First-principles data

Within r2SCAN+rVV10, a (10-10) slab of Ti5Zr [P-62m, No. 189] (17.7 Å film) is found to have a work function of 3.31 eV.
A (001) slab of PdSbF6 [Fm-3m, No. 225] (12.5 Å film) was studied in r2SCAN+SOC, where its work function equals 6.45 eV.
Within HSE, a (110) slab of AgPdSr2 [Fm-3m, No. 225] (7.9 Å film) is found to have a work function of 2.63 eV.
A (100) slab of AuTaHf [P4/nmm, No. 129] (10.3 Å film) was studied in r2SCAN+SOC, where its work function equals 3.88 eV.
Within HSE, a (001) surface slab of Pd2MgAs (about 8 Å thick (on the ordered crystal's own axes), with In for the outermost Mg) is found to have a work function of 4.69 eV.
Within r2SCAN+SOC, the (110) surface of Y2SiS [I41/amd] (9.9 Å film) is found to have a work function of 3.72 eV.
A (11-20) slab of AlNbZrC [P-6m2, No. 187] (6.3 Å film) was studied in HSE, where its work function equals 3.03 eV.
An ultrathin sheet of CaC12 [P6/mmm, No. 191] (2 layers) was studied in HSE06+D3(BJ) (remark: doubtful), where its work function equals 3.47 eV.
A (110) slab of Sn3Pd4Mg2 [C2/m, No. 12] (7.8 Å film) was studied in HSE, where its work function equals 3.89 eV.
Within r²SCAN, a (001) slab of TaBa2O4 [I4/mmm, No. 139] (19.9 Å film) is found to have a work function of 2.68 eV.
The (11-20) surface of MgLa2NbO6 [R-3] (8.6 Å film) was studied in HSE, where its work function equals 3.51 eV.
Within GGA-PBEsol, a (11-20) slab of ZnLa3N [R-3c, No. 167] (10.6 Å film) is found to have a work function of 2.29 eV.
A (11-20) slab of CuCoRu2 [P-6m2, No. 187] (6.5 Å film) was studied in DFT-LDA, where its work function equals 4.49 eV.
Within GGA-PBEsol, a (0001) surface slab of Y3Ca (about 11 Å thick ({0001} on the underlying hexagonal axes), with La for the outermost Ca) is found to have a work function of 3.38 eV.
A (11-20) slab of La2AsSb [P6_3/mmc, No. 194] (11.0 Å film) was studied in GGA-PBEsol, where its work function equals 3.38 eV.
A (100) surface slab of AlZnAu2La (about 8 Å thick, with Ge for the outermost Al) was studied in HSE, where its work function equals 3.65 eV.
A (110) slab of PdFeNb2 [P4/mmm, No. 123] (4.0 Å film) was studied in r²SCAN, where its work function equals 4.28 eV.
A (001) slab of RuTa2 [I4/mmm, No. 139] (19.3 Å film) was studied in r²SCAN, where its work function equals 4.29 eV.
Within r²SCAN, the (11-20) surface of ScPdGa [P-6m2] (10.9 Å film) is found to have a work function of 4.36 eV.
Within SOGGA, a (110) slab of TiZrC [C2/m, No. 12] (12.2 Å film) is found to have a work function of 3.02 eV.
An ultrathin sheet of Nb2PdS4Se2 [C2/m, No. 12] (1 layer) was studied in r2SCAN+D3(BJ)-ATM, where its work function equals 5.44 eV.
The (001) surface of InSn [Pmmn] (13.4 Å film) was studied in r2SCAN+SOC (remark: doubtful), where its work function equals 4.14 eV.
A (100) slab of GaPdRuZr [I-4m2, No. 119] (4.2 Å film) was studied in r2SCAN+D3(BJ)-ATM, where its work function equals 3.90 eV.
Within MS0, a (100) slab of AlPtCa [P4/nmm, No. 129] (8.4 Å film) is found to have a work function of 3.46 eV.
Within GGA-PBEsol, the (010) surface of In5Ge [Cmmm] (8.2 Å film) is found to have a work function of 3.96 eV.
A (110) slab of CuAuPt4 [P4/mmm, No. 123] (9.8 Å film) was studied in GGA-PBEsol, where its work function equals 5.60 eV.
Within BLYP, the (110) surface of MgPd2Ga [Fm-3m] (8.7 Å film) is found to have a work function of 3.82 eV.
Within HSE, a (110) slab of InAgAu [I4mm, No. 107] (12.6 Å film) is found to have a work function of 4.48 eV.
Within MS-PBEl, an ultrathin sheet of NbBSe [R-3m, No. 166] (2 layers) (remark: doubtful) is found to have a work function of 4.87 eV.
Within r2SCAN+D4, the (110) surface of La5PSb4 [I4/mmm] (12.7 Å film) is found to have a work function of 3.86 eV.
A (110) slab of W2NbTa [Fm-3m, No. 225] (4.5 Å film) was studied in HISS, where its work function equals 4.80 eV.
Within GGA-PBEsol, a (100) slab of AlGa2Ru3 [Cmmm, No. 65] (8.4 Å film) is found to have a work function of 4.79 eV.